HSE run on bismuth magnesium oxide (Bi2MgO5) in P2_1/c, monoclinic finished: calculated least direct gap = 2.25 eV, calculated band gap with spin-orbit coupling = 2.04 eV, calculated least direct gap with spin-orbit coupling = 2.24 eV
HSE run on lithium copper manganese oxide (Li3Cu3MnO8) in R-3m, rhombohedral finished: calculated least direct gap = 2.54 eV